Simulation summary

According to r²SCAN+U, NaSr3UO6 (R-3c) has an electron DOS effective mass of 4.2 mₑ, an effective conduction band density of states (300 K) of 2.2e+20 cm^-3, a gap to the next-higher conduction band in the same spin channel of 0.00 eV, a ΔE from CBM to opposite-spin CBM of 0.21 eV, a hole density-of-states effective mass of 24 mₑ and a hole effective density of states (Nv) at 300 K of 3e+21 cm^-3.
At the DFT-r2SCAN level, NaRaBO3 (C2/m) shows an electron DOS effective mass of 0.45 mₑ, an effective conduction band density of states (300 K) of 7.7e+18 cm^-3, an E_CB2 − E_CB1 of 1.99 eV, a hole effective mass of 8.2 mₑ, a hole density-of-states effective mass of 13 mₑ and a hole effective density of states (Nv) at 300 K of 1.2e+21 cm^-3.